{"formula": "Hf2Ir3Ni3", "sg": "#47", "xc": "BLYP", "remark": "doubtful: it includes the strain energy of another functional's geometry", "formation energy [eV per atom]": -0.65}
{"formula": "Cr4AlGa", "sg": "#123", "case": "superlattice with a 1 + 1 repeat", "xc": "r2SCAN meta-GGA", "remark": "doubtful", "formation energy [eV per atom]": -0.12}
{"formula": "SrCuP", "sg": "#187", "xc": "rMS-RPBEl", "formation energy [eV per atom]": -0.77}
{"formula": "LaYScGaC", "sg": "#47", "case": "superlattice with a 3 + 3 repeat", "xc": "DFT (PBEsol)", "formation energy [eV per atom]": -0.43}
{"formula": "CaCo2SiGe", "sg": "I4mm", "xc": "DFT-LDA", "remark": "doubtful: it includes the strain energy of another functional's geometry", "formation energy [eV per atom]": -0.64}
{"formula": "Ca2MgBeSb2H2", "sg": "#156", "case": "superlattice with a 1 + 1 repeat", "xc": "BLYP", "remark": "doubtful: it includes the strain energy of another functional's geometry", "formation energy [eV per atom]": -0.57}
{"formula": "SrIr2B2", "sg": "#70", "xc": "DFT (PBEsol)", "formation energy [eV per atom]": -0.59}
{"formula": "VWB4", "sg": "#47", "case": "superlattice with a 1 + 1 repeat", "xc": "DFT-LDA", "remark": "doubtful: it includes the strain energy of another functional's geometry", "formation energy [eV per atom]": -0.47}
{"formula": "Ti3Ta", "sg": "Pmmn", "xc": "r2SCAN meta-GGA", "formation energy [eV per atom]": 0.07}
{"formula": "SrZrAs2", "sg": "#194", "xc": "r2SCAN meta-GGA", "formation energy [eV per atom]": -1.37}
{"formula": "BaSrCaMg", "sg": "#99", "case": "superlattice with a 1 + 1 repeat", "xc": "MACE-MPA-0 (machine-learned potential)", "formation energy [eV per atom]": -0.01}
{"formula": "Sc2C3N6", "sg": "#12", "xc": "DFT-LDA", "remark": "doubtful: it includes the strain energy of another functional's geometry", "formation energy [eV per atom]": -0.97}
{"formula": "Sr3Zn", "sg": "#123", "xc": "BEEF-vdW", "remark": "doubtful: it includes the strain energy of another functional's geometry", "formation energy [eV per atom]": -0.12}
{"formula": "K4Sn4As2SbP", "sg": "Cm", "xc": "LAK", "remark": "doubtful: it includes the strain energy of another functional's geometry", "formation energy [eV per atom]": -0.42}
{"formula": "CsRbMg2Sb2", "sg": "#99", "xc": "PET-OMAD-S (machine-learned potential)", "formation energy [eV per atom]": -0.60}
{"formula": "Rb2Al2AsP", "sg": "P2/c", "case": "2 + 2 superlattice", "xc": "MS1", "remark": "doubtful: it includes the strain energy of another functional's geometry", "formation energy [eV per atom]": -0.53}